Calculated properties

compound & space group & case & theory & remark & result \\
\hline
HfO2:Ti (Pca2₁, Ti on 6.25% of cation sites) & - & (001)-oriented film at 0% epitaxial strain, biaxial, one Hf30Ti2O64 special quasirandom structure, uniform switching in which polar layers become spacers and vice versa & DFT-LDA & not checked against measurements & ΔE_sw (switching barrier) 55.4 meV per formula unit; energy difference between the reversed and initial states at fixed dopant positions 0.0 meV per formula unit; P_sp (half the switching charge along c) 57.5 μC/cm2 \\
cubic indium(III) phosphide & F-43m, #216 & fluorine interstitial at the P-core 30-degree Shockley partial, Burgers vector 1/6⟨112⟩, line along ⟨110⟩, glide plane (111), core structure: glide set, with its core atoms paired along the line, one defect per 16.7 Å of line & dielectric-dependent r²SCAN hybrid on r²SCAN geometries & the same calculation in r2SCAN missed its lab check in Si; includes the potential of a charged line, which depends on the cell & E_b to the dislocation (q = -1, E_b > 0 attractive) 0.77 eV \\
V_O with added F near the a-HfO2/a-SiO2 interface & - & at a depth of 2.0 Å in amorphous HfO2 from interface 1 & HSE & one site in one model; not checked against measurements & binding energy of F relative to a free F atom (positive if bound), Fermi level at the CBM of amorphous HfO2 3.57 eV \\
hexagonal germanium oxide & - & Hf(Ge)-Hf(Ge), charge +1, spin 1/2, about C1 symmetry, nucleus: Ge with 4 O at 1.72 to 1.75 Å, 3.68 Å from the atom with the most spin & r²SCAN on HSE06 geometries & a lower, rearranged state exists; the sign means little, as η is near 1 & ⁷³Ge quadrupolar coupling constant 17.0 MHz \\
initially bare NbN(100) with 2.6 N per 100 Å² replaced by O & - & 0.78 nm² slab cell & r²SCAN+rVV10 & a rebuilt layer, which a real surface needn't reach & number of cleaved back bonds in the supercell 1 \\
the reaction H2* → 2 H* on Ni/Si-terminated NiSi(010) (axes b < a < c) & - & - & r²SCAN+rVV10//rev-vdW-DF2 & the same calculation in rev-vdW-DF2 missed its lab check & forward activation barrier from the adsorbed reactant 0.33 eV; E_TS − E(gas-phase reactant) 0.14 eV \\
atomic H adsorbed on Ru(10-15) precovered with 1.2 chd per nm² & - & 1.69 nm² cell, chd: 1,3-cyclohexadiene & optB88-vdW//rev-vdW-DF2 & the same calculation in rev-vdW-DF2 missed its lab check on clean surfaces & formation energy w.r.t. H2 gas -0.57 eV \\
hybrid organosilica glass (SiCOH) with CH2 substituted for one in four bridging oxygens (simulation cell Si32C16O48H32) & - & reaction Si-C + HBr → Si-Br + H-C of one molecule with one Si-C bond, at one 1.87 Å Si–C linkage selected for a low-energy final state, target Si bonded to 2 O and 2 C, leaving C to 2 H and 2 Si, with Si–C–X angles of 103°, 114° and 116° & r²SCAN on r²SCAN+rVV10 geometries & the same calculation in r2SCAN+rVV10 missed its lab check on reaction energies; the glass is a bond-switching model & product-state energy with the free molecule plus empty glass as the zero of energy (negative = more stable) -0.87 eV \\
an O vacancy with added S near the interface of amorphous HfO2 on amorphous In2O3 & - & 2.0 Å into the amorphous HfO2 from interface 1 & HSE & one site in one model; includes a wider rearrangement of the stack; this method missed its lab check & thermodynamic transition level ε(+6/+2) relative to the valence band maximum of amorphous In2O3 1.96 eV \\
aqueous reaction Si(NH2)2(OH)-N(SiH3)2 + H2F3⁻ (Si–N scission, SiN_x cluster model) & - & explicit solvation by 3 further H2O, 1 mol dm⁻³ etchant, by an associative mechanism & r²SCAN-D4/SMD//B3LYP-D4 & this method missed its lab check; the change with temperature is unreliable; probably overstates the barrier, as another protonated group would leave first; ωB97M-V's Si-N barriers are far below those from measured etch rates & log10 of the per-bond transition state theory rate in s⁻¹ at 80 °C in 1 M etchant 1.8 \\
wurtzite AlN(0001) film sandwiched between O-terminated IrO2(101) electrodes under short-circuit conditions & - & 8 cation planes thick, rutile IrO2 strained to fit the film, single domain, polarized from bottom to top, with one N vacancy in the outermost layer at the top interface, one per 50 Å², neutral cell & LDA on r²SCAN+rVV10 geometries & not checked against measurements; an electrode reconstructed & VFE (uncorrected, relative to N2 at 0 K) 3.65 eV \\
monoclinic zirconium oxide & P21/c, #14 & Tc(Zr), M_tot = 2 μ_B at q = +1, M_tot = 3 μ_B at q = 0 & HSE & from an extrapolated curve; such barriers missed their lab check, and real ones can be far lower & E_b,n (classical, CC diagram, q = +1 before capture) 0.80 eV \\
(101) facet of SiO2 (α-cristobalite) terminated by NH2 at an areal density of 4.9 nm⁻² & - & band of the C-C stretch of CH3 bonded to C (mixed with the N-C stretch of CH3 bonded to N; the higher in wavenumber of 2 such; 2 modes per cell) at the reacting site after the step N-H* + Hf(NEtMe)4 → N-Hf(NEtMe)3* + HNEtMe, 1.6 nm² per periodic cell & r²SCAN+rVV10 & not checked against measurements; one of several forms of this termination; the product may have lower forms & surface-normal component of the infrared intensity per cell 25 km/mol \\
amorphous oxide of In and Ga in the atomic ratio 2:1 & - & O atom (bonded to 3 In and 1 Ga; 3.31 Å from the defect) at an O vacancy (charge +2; the missing O was bonded to 4 In; nearest metals In at 2.2 Å, In at 2.3 Å, In at 2.3 Å, In at 2.5 Å and In at 3.6 Å) & HSE06 on r²SCAN geometries & such values missed their lab check; a learned potential made the glass; the sign means little, as η is near 1 & ¹⁷O quadrupole coupling constant (C_Q) 2.24 MHz \\
amorphous In-Ga-Zn oxide (In:Ga:Zn = 2:3:1) & - & O atom (bonded to 2 In and 1 Zn; 2.89 Å from the defect) at interstitial H (charge -1; as H on metal; nearest metals Zn at 1.6 Å, Ga at 1.7 Å, Ga at 3.2 Å, Ga at 3.5 Å and Zn at 3.6 Å) & r²SCAN & such values missed their lab check; a learned potential made the glass; usually not the lowest form at this charge & ¹⁷O quadrupole coupling constant (C_Q) 4.92 MHz; asymmetry parameter η of the electric field gradient tensor 0.35 \\
germanium & - & Sn(Ge)-Li(i), at the measured lattice, charge +1, atom: Li with 9 Ge at 2.53 to 2.88 Å and 1 Sn at 2.89 Å, part of the defect & r²SCAN & - & ground-state partial charge on lithium from Bader analysis 0.84 e \\
the reaction BF2* → BF* + F* on Pt(111) & - & - & r²SCAN+rVV10//rev-vdW-DF2 & the same calculation in rev-vdW-DF2 missed its lab check & forward activation barrier from the adsorbed reactant 1.31 eV \\
W(110) with half a monolayer of O adsorbed at three-fold hollows in a (2×1) pattern & - & surface O atom (bonded to 3 W, and to Si of the adsorbate; 0.2 Å above the adsorbate-free surface's top heavy atom) beside reacted SiMe3Cl (split into C3H9Si (on O) and Cl (on W)), θ = 0.88 nm⁻² & r²SCAN on r²SCAN+rVV10 geometries & other products may be lower & Bader effective charge of oxygen in the ground state -1.43 e; Q_Bader of O (final state, incl. core-hole charge) -0.92 e \\
orthorhombic titanium disilicide & Fddd, #70 & self-supporting film (orientation (010), thickness 3.09 nm), a < b < c setting, 45 atomic planes, top and bottom Si-terminated and cleaved 0.72 Å above the next Ti plane, at 300 K, [100] transport direction, site-projected in atomic spheres & r²SCAN & - & G_layer/G_total (ballistic, layer 1 from the top, Si) 0.9 %; G_layer/G_total (ballistic, layer 2 from the top, Ti) 6.5 %; G_layer/G_total (ballistic, layer 3 from the top, Si) 0.8 %; G_layer/G_total (ballistic, layer 4 from the top, Si) 0.6 %; G_layer/G_total (ballistic, layer 5 from the top, Ti) 5.0 %; G_layer/G_total (ballistic, layer 6 from the top, Si) 0.5 % \\
amorphous oxide of In and Ga in the atomic ratio 1:1 & - & O atom (bonded to 1 In and 2 Ga at 1.84 to 2.18 Å), sample 6, generated by quenching, no defect introduced & r²SCAN with semicore states & such values missed their lab check; a learned potential made the glass & ¹⁷O quadrupole coupling constant (C_Q) 4.04 MHz \\
HCHO* dissociation into HCO* + H* on the Ir(111) surface at an acac coverage of 3.1 nm⁻² & - & 1.61 nm² cell, acac: acetylacetonate & RPBE//rev-vdW-DF2 & the layer rearranges into a lower form than its reference; the layer has a lower arrangement that the search missed; the layer rearranges into a higher form than its reference, and a lower one may exist; the search may have missed a lower arrangement of the layer; the saddle is mainly another motion than the bond's breaking & reverse activation energy relative to the separately adsorbed products 0.29 eV \\
wurtzite GaN & P63mc & In on Ga's site next to Mn on Ga's site, charge +2, spin 1, about C1 symmetry, nucleus: Ga with 4 N at 1.92 to 2.05 Å, 3.19 Å from the atom with the most spin & HSE & the isotropic part lacks core polarization & isotropic hyperfine parameter a(⁶⁹Ga) 25.9 MHz; axial hyperfine coupling constant b of ⁶⁹Ga (with A∥ = a + 2b) 1.93 MHz \\
amorphous oxide of In and Zn in the atomic ratio 1:1 & - & O atom (bonded to 2 In and 2 Zn; 3.52 Å from the defect) at interstitial H (charge +1; as a hydroxyl; nearest metals Zn at 2.3 Å, Zn at 2.3 Å, Zn at 2.6 Å, In at 2.6 Å and In at 2.8 Å) & r²SCAN & such values missed their lab check; a learned potential made the glass; the sign means little, as η is near 1 & ¹⁷O quadrupole coupling constant (C_Q) -1.78 MHz; asymmetry parameter η of the electric field gradient tensor 0.95 \\
gaseous YCl2(NMe2) & - & name: dichloro(dimethylamido)yttrium & binary-encounter-Bethe (BEB) theory on G0W0 levels//ωB97X-D3(BJ) & not checked against measurements & peak total electron-impact ionisation cross-section 20.1 Å²; position of the maximum in the electron ionisation cross-section 70 eV \\